Computed values

r2SCAN+rVV10 gives tris(cyclopentadienyl)lanthanum adsorbed on a full inhibitor layer of butanethiol (bound by BuSH + OH* → C4H9S* + H2O; 3.3 per nm²) on amorphous HfO2 with 6.7 OH per nm² (1.19 nm² cell) (remark: not checked against measurements; includes a rearrangement of the surface; one patch of a glass that a learned potential made) an E$_{ads}$ of the molecule (negative = bound) of -1.20 eV.
RPBE//r2SCAN+rVV10 gives H2O adsorbed on a full inhibitor layer of methanethiol (bound by MeSH → CH3S* + ½ H2; 8.1 per nm²) on bare W(110) surface (cell footprint 1.48 nm²) (remark: r2SCAN+rVV10 missed its lab check on layers' densities and losses) an E$_{ads}$ of the molecule (negative = bound) of 0.13 eV.
rev-vdW-DF2//r2SCAN+rVV10 gives dicarbonyl(cyclopentadienyl)cobalt adsorbed on a full inhibitor layer of bis(dimethylamino)dimethylsilane (bound by SiMe2(NMe2)2 + H* → SiC4H12N* + C2H7N; 2.1 per nm²), less one molecule per cell, on OH-terminated amorphous SiO$_{2}$ (4.1 OH nm⁻²) (cell footprint 1.45 nm²) (remark: not checked against measurements; one patch of a glass that a learned potential made; the reference layer relaxed to a lower form; the slab has a lower form) an E$_{ads}$ of the molecule (negative = bound) of -0.59 eV.
rev-vdW-DF2//r2SCAN+rVV10 predicts that tetrakis(ethylmethylamido)hafnium adsorbed on TiN(111), with a full layer of F in the places of the next N (0.93 nm² cell) (remark: not checked against measurements; crowded by its periodic images) has an E$_{ads}$ of the molecule (negative = bound) of -0.83 eV.